Computed values

1. HZO (Pc), pair made of tantalum on the hafnium site and aluminum on the zirconium site (TaHf–AlZr), polar orthorhombic phase, Hf and Zr in alternate (001) planes, charge +1, spin 1/2, about C1 symmetry, nucleus: O with 1 Al at 1.98 Å, 1 Zr at 2.04 Å and 1 Hf at 2.15 Å, 2.43 Å from the atom with the most spin: PBEsol on HSE06 geometries (remark: a lower, rearranged state exists) ¹⁷O A<sub>iso</sub> -19.0 MHz, axial component of the ¹⁷O hyperfine tensor, (A∥ − A<sub>iso</sub>)/2 -29.9 MHz, ¹⁷O C<sub>Q</sub> -2.30 MHz, N↑ − N↓ in the atom's Voronoi cell 0.192 electrons
2. alpha-Al₂O₃ (R3̄c, No. 167), Bi incorporated on the Al sublattice, charge +1, spin 1/2, about C3 symmetry, nucleus: O with 3 Al at 1.87 to 2.01 Å and 1 Bi at 2.22 Å, 2.22 Å from the atom with the most spin, mean of 3 alike: DD-PBE0 on HSE06 geometries ¹⁷O A<sub>iso</sub> -20.9 MHz, axial component of the ¹⁷O hyperfine tensor, (A∥ − A<sub>iso</sub>)/2 -10.4 MHz, ¹⁷O C<sub>Q</sub> 2.41 MHz, N↑ − N↓ in the atom's Voronoi cell 0.056 electrons